crystal & symmetry & theory & theoretical band gap [eV] \\
\hline
HfW2C2 & #166 & r2SCAN & 0.00 \\